First-principles data

HSE06 run on α-ThCl4 (100), 6.4 Å film (remark: doubtful: the cells may differ in a second way, such as a distortion that only some of them made, so their differences needn't come from the stated change) finished: vertical distance between the film's topmost and bottommost nuclei = 5.787 Å
r2SCAN50 run on tetragonal LiCdPSe4 (space group I-4, no. 82), neutral V_P defect, 35-atom cell finished: theoretical energy gap between occupied and unoccupied states = 3.520 eV, cell spin magnetic moment = 1 Bohr magnetons, maximum site-projected spin moment = 0.301 Bohr magnetons
HSE06 run on triclinic Cd8O2Se5S (space group P1, no. 1) finished: formation energy from the elements = -0.80 eV per atom
r2SCAN+rVV10 run on orthorhombic PbZrO3 (space group Pbam, no. 55), Ga_Pb defect (8-fold site), 1 in 8 finished: theoretical largest eigenvalue gap in the neighborhood of the Fermi level = 1.135 eV, theoretical energy gap between occupied and unoccupied states = 1.135 eV
LDA run on monoclinic Sc3ZrO (space group Cm, no. 8), neutral V_Sc defect (site 2 of 4), 30-atom cell finished: DOS within ~0.4 eV of EF = 1.100 states/eV per atom
r2SCAN+rVV10 run on beta-SeO2, Fe_Se defect (site 2 of 2), 1 in 8 finished: avg. dopant–NN distance (3 neighbors) = 1.814 Å, volumetric strain based on volume per atom = -0.809 %
r2SCAN run on orthorhombic Pd3Au4 (010) (space group Immm, no. 71), 5.9 Å film finished: nearest-neighbor distance averaged over all atoms = 2.803 Å, vertical distance between the film's topmost and bottommost nuclei = 3.932 Å, minimum nearest-neighbour distance = 2.793 Å
SevenNet-0 (machine-learned potential) run on 2H-TaSe2, Zr_Ta defect, 1 in 8 (remark: doubtful: it includes the strain energy of another functional's geometry) finished: substitution energy E_sub = -1.09 eV
PBEsol run on tetragonal CuInSn (space group P4/nmm, no. 129) finished: DOS within ~0.2 eV of EF = 0.392 states/eV per atom
PBEsol run on rhombohedral W7Ni6 (10-11) (space group R-3m, no. 166), 8.1 Å film finished: work function φ = 4.67 eV
OFR2 run on rutile IrO2 finished: DOS within ~0.4 eV of EF = 0.487 states/eV per atom
r2SCAN run on trigonal In4GaAlSb6 (space group P3m1, no. 156), neutral V_Sb defect (site 4 of 6), 36-atom cell finished: theoretical energy gap between occupied and unoccupied states = 0.000 eV
HSE06 run on L10 VIr (space group P4/mmm), Nb substituting for Ir, 1 in 16 finished: DOS within ~0.4 eV of EF = 0.528 states/eV per atom
LDA run on Zr3VS8 (space group R-3m) (remark: doubtful: it includes the strain energy of another functional's geometry) finished: formation energy from the elements = -1.51 eV per atom
r2SCAN run on orthorhombic Sc3GeTe2 (001) (space group Fddd, no. 70), 6.0 Å film finished: nearest-neighbor distance averaged over all atoms = 2.786 Å, vertical distance between the film's topmost and bottommost nuclei = 4.236 Å, minimum nearest-neighbour distance = 2.677 Å
r2SCAN run on Ti8Nb (space group I4/mmm), (001) surface, 8.0 Å film finished: work function φ = 4.04 eV
rev-vdW-DF2 run on BaMg2Au, (001)-oriented film, about 13 Å thick (on the ordered crystal's own axes), with In for the outermost Mg finished: DOS within ~0.2 eV of EF = 0.742 states/eV per atom
optB86b-vdW run on LaPtAuSi2 (space group P4/nmm), (100) surface, 12.9 Å film finished: work function φ = 4.27 eV
SCAN run on orthorhombic AlSiP3 (100) (space group Pnma, no. 62), 5.9 Å film (remark: doubtful: the cells may differ in a second way, such as a distortion that only some of them made, so their differences needn't come from the stated change) finished: IP = 5.41 eV
optB88-vdW run on SrZn, (001)-oriented film, about 12 Å thick, with Cd for the outermost Zn finished: DOS within ~0.2 eV of EF = 0.934 states/eV per atom
PBEsol run on orthorhombic BiSb2Au3F18 (space group Immm, no. 71) (remark: doubtful: the cell and its end members may not have kept one structure) finished: mixing energy relative to SbAuF6 and BiAuF6 in the Fm-3m structure = -22.76 meV per atom
PBEsol run on tetragonal SrCuScN (space group P4/nmm, no. 129) finished: average volume per atom = 19.1 Å3/atom
r2SCAN run on monoclinic In3Al2Ga2P2As5 (space group Cm, no. 8) finished: longitudinal acoustic velocity (polycrystalline average) = 5.072 km s⁻¹, polycrystalline transverse sound velocity = 2.882 km s⁻¹, Debye temperature (elastic) = 329.1 K
r2SCAN run on Hf2AuN (space group P63/mmc), Sb substituting for Au, 1 in 8 finished: substitution energy E_sub = 0.13 eV